## (210)-oriented LaHfTaO6 surface (Pna2_1), against: SiC
band alignment (HSE06, as a correction to r²SCAN) results
remark: about 0.6 eV less on a face of like energy
electron barrier height Φ_e from cubic SiC calculated with HSE06: 2.96 eV

## (010)-oriented ZnHfTa2O8 surface (C2/c), against: SiC
band alignment (HSE06, as a correction to r²SCAN) results
electron barrier height Φ_e from cubic SiC calculated with HSE06: 1.63 eV
HSE06 hole injection barrier from cubic SiC: 1.84 eV
minimum band offset relative to cubic SiC at the most stable surface (HSE06): 1.63 eV

## (010)-oriented M'-type gadolinium tantalate surface, against: SiC
band alignment (HSE06, as a correction to r²SCAN) results
electron barrier height Φ_e from cubic SiC calculated with HSE06: 1.46 eV
HSE06 hole injection barrier from cubic SiC: 1.97 eV
minimum band offset relative to cubic SiC at the most stable surface (HSE06): 1.46 eV

## SrTa2O6 (strontium metatantalate) (P-31m), (10-11) surface, against: SiC
band alignment (HSE06, as a correction to r²SCAN) results
remark: about 2.2 eV more on a face of like energy
electron barrier height Φ_e from cubic SiC calculated with HSE06: 2.10 eV

## rhombohedral LaAlO3 (R-3c), (11-20) surface
band alignment (HSE06, as a correction to r²SCAN) results
remark: about 1.3 eV more on a face of like energy
electron barrier height Φ_e from cubic SiC calculated with HSE06: 2.31 eV